Simulation summary

At the rVV10 level, Sb2STeSe [P2/m, No. 10] shows a lowest q = 0 optical phonon frequency ν_opt (minus sign if imaginary) of 42.68 1/cm. According to GGA-PBEsol, zinc-blende BeSe [F-43m, No. 216] ((110) biaxial strain, ε = -1.6%) has a ΔE vs. the undeformed cell of 5.403 meV atom⁻¹ and an average of the two in-plane principal stresses (tension taken as positive) of -2.990 GPa. According to SevenNet-0 (machine-learned potential), YCu4Zn2 [I4/mmm] (+1.5% biaxial strain in the (001) plane) has a volume of 15.3 Å3/atom. According to GGA-PBEsol, Al4P2AsSb [P-42m] has an enthalpy of formation of -0.37 eV atom⁻¹. At the r²SCAN level, CaZrGeO5 [C2/c] (+1.6% biaxial strain in the (001) plane) shows a ΔE vs. the undeformed cell of 4.343 meV atom⁻¹ and an average of the two in-plane principal stresses (tension taken as positive) of 3.172 GPa. According to GGA-PBEsol, K3P [P63/mmc] (remark: without LO-TO splitting) has a highest phonon wavenumber at q = 0 (without LO–TO splitting) of 171 1/cm. At the MGGAC level, Al2O3 [C2/m, No. 12] shows a computed VBM–CBM gap of 6.04 eV. Experimentally, Al2O3 (α, R-3c) has a band gap of 8.7 eV (single crystal). At the HSE level, Cs2PbBr2ClI [I4mm] shows a computed VBM–CBM gap of 2.87 eV. At the LDA+U level, Sc2ZnHfO6 [R3, No. 146] shows a static k value of 19.2. According to LAK, MgAu3B [Pm-3m, No. 221] has a volume of 17.5 Å3/atom. At the r2SCAN+D3(BJ) level, Te2SbAsI2 [Pm] shows a volume of 35.2 Å3/atom. At the r2SCAN+D3(BJ) level, ordered Ga0.2Al0.8P [I-4, No. 82] shows a harmonic average of the effective mass of holes over crystal directions of 0.337 m_e. According to PET-OMat-S (machine-learned potential), Ti3Zn [P63/mmc, No. 194] has an enthalpy of formation of -0.10 eV atom⁻¹. According to PET-OMat-S (machine-learned potential), KCdP [P-6m2, No. 187] has a Voigt–Reuss–Hill shear modulus of 17.31 GPa, a Hill Young's modulus EH of 43.19 GPa, a stiffness matrix element C11 of 84.96 GPa, a stiffness matrix element C12 of 31.05 GPa, a stiffness matrix element C13 of 5.33 GPa and a stiffness matrix element C33 of 36.44 GPa. According to LDA, AuCd2AlSe4 [I-42m, No. 121] (remark: without LO-TO splitting) has a highest phonon wavenumber at q = 0 (without LO–TO splitting) of 344 1/cm. According to revTPSS, ScInSnAl [Pmmm, No. 47] has a D(E) averaged from about 0.2 eV below to about 0.2 eV above EF of 0.442 states/eV per atom. According to PET-OMAD-S (machine-learned potential), Cu4TiTeS3 [Cm, No. 8] has a volume of 18.1 Å3/atom. At the PET-OMat-S (machine-learned potential) level, Ba2HgP2 [I4/mmm, No. 139] shows a volume of 36.2 Å3/atom. According to HSE, ZrSiC2 [Pmn21, No. 31] (keeping the TiSiC2 lattice) has a computed VBM–CBM gap of 1.05 eV. According to HSE12+SOC, KAgZrF6 [P312, No. 149] has a lowest q = 0 optical phonon frequency ν_opt (minus sign if imaginary) of 26.76 1/cm. At the revPBE0 level, MgY4Se7 [Cm, No. 8] shows a computed direct band gap of 2.606 eV. At the HSE level, MoSbF6 [R-3, No. 148] (remark: doubtful: it relaxed to a cell whose proportions differ from the given one's by over 8%) shows a volume of 18.3 Å3/atom. According to PET-OMAD-S (machine-learned potential), SrPb2Te3 [P-3m1, No. 164] has a Voigt–Reuss–Hill shear modulus of 20.86 GPa, a Hill Young's modulus EH of 52.88 GPa, a stiffness matrix element C11 of 64.39 GPa, a stiffness matrix element C12 of 18.28 GPa, a stiffness matrix element C13 of 30.80 GPa and a stiffness matrix element C33 of 52.80 GPa. According to HSE, Ta2W2MoN5 [P3m1, No. 156] has a lowest q = 0 optical phonon frequency ν_opt (minus sign if imaginary) of 68.36 1/cm.